| formula | space group | system | lab value | functional | remark | CBM effective mass [mₑ] |
|---|---|---|---|---|---|---|
| rhombohedral ordered Sc0.5Al0.5N | R3m, No. 160 | - | - | DFT-PBEsol | - | 1.76 |
| rhombohedral GaZnYO4 | R3m, No. 160 | ε_biax = +1.6% in the (10-10) plane, all other strains zero | - | DFT-PBEsol | - | 0.33 |
| rhombohedral MgGeSSe | R3m, No. 160 | - | - | DFT-PBE | doubtful | 0.28 |
| hexagonal rubidium carbonate (Rb2CO3) | P63/mcm, No. 193 | - | - | DFT-PBEsol | - | 0.49 |
| Sn4GeSeTe4 | R3m | - | - | PW91 | - | 0.37 |
| HfZrCl8 | P2 | - | - | rev-vdW-DF2 | doubtful | 4.92 |
| anatase titanium dioxide | - | - | electron mass = 1 m_e (anatase, smallest effective mass, slightly oxygen-deficient) | r²SCAN+rVV10 | - | 0.61 |
| trigonal Bi3Ca6Br2Cl | P31m, No. 157 | - | - | DFT-PBEsol | - | 0.22 |